DFT results

formula & space group & theory & atomic volume [A^3/atom] \\
\hline
CaCrTi(PO4)3 & R3c & r2SCAN+U & 12.7 \\